Calculated properties

diamond-cubic Ge, B-vacancy complex (V_Ge–B_Ge), at the measured lattice, charge 0, spin 1/2, about Cs symmetry, nucleus: Ge with 4 Ge at 2.45 to 2.46 Å, 6.26 Å from the atom with the most spin, mean of 2 alike | r2SCAN on HSE06 geometries (remark: sensitive to the k-mesh; rough, as it's sensitive to the k-mesh; the isotropic part lacks core polarization) | isotropic hyperfine coupling A_iso of the ⁷³Ge nucleus: -8.27 MHz | anisotropic ⁷³Ge hyperfine coupling constant b (A∥ = a + 2b): -1.04 MHz
zinc-blende Si₀.₅Ge₀.₅ in F4̄3m, Si vacancy neighboring a P substitutional on Ge (V_Si–P_Ge), an ordered alloy, charge 0, spin 1/2, about Cs symmetry, nucleus: Ge with 3 Si at 2.40 Å, with the most spin | r2SCAN on HSE06 geometries (remark: the isotropic part lacks core polarization) | isotropic hyperfine coupling A_iso of the ⁷³Ge nucleus: -156 MHz | anisotropic ⁷³Ge hyperfine coupling constant b (A∥ = a + 2b): -20.1 MHz